[r2SCAN+rVV10] α-cristobalite SiO2(101) surface with 4.9 single silanol groups per nm², In atom (in Cl3HHfInO2; bonded to 2 O, and to 2 O of the surface) of the adsorbed product of the step In-O-H* + HfCl4 → In-O-HfCl3* + HCl (earlier: InMe3 binds at O-H and loses Me as CH4, then H2O replaces the grafted group's Me with OH, releasing CH4 (twice)), coverage 0.61 per nm² (remark: the product may have lower forms): shortest bond length In-O = 1.99 Å, longest bond length In-O = 2.00 Å, shortest bond length In-O (to the surface) = 1.99 Å, longest bond length In-O (to the surface) = 2.24 Å, height above the adsorbate-free surface's top heavy atom = 1.0 Å
[r2SCAN+rVV10] amorphous InGaZnO4 with 6.9 OH per nm², surface In atom (bonded to 4 O, and to F of the adsorbate; 1.4 Å below the adsorbate-free surface's top heavy atom) beside intact adsorbed SiF4, coverage 0.86 per nm² (remark: one small patch, and a learned potential made the glass; the surface is metastable, as it has a lower form; a bond of the surface opens): shortest bond length In-O = 2.01 Å, longest bond length In-O = 2.20 Å, bond length In-F (to the adsorbate) = 2.22 Å
[r2SCAN+rVV10] hydroxylated cubic bixbyite In2O3(111) (3.4 bridging OH/nm²), surface In atom (bonded to 5 O, and to N of the adsorbate; 1.0 Å below the adsorbate-free surface's top heavy atom) beside the adsorbed product of the step O-H* + Hf(NEtMe)4 → O-Hf(NEtMe)3* + HNEtMe, coverage 0.56 per nm² (remark: the product may have lower forms): shortest bond length In-O = 2.15 Å, longest bond length In-O = 2.41 Å, bond length In-N (to the adsorbate) = 2.30 Å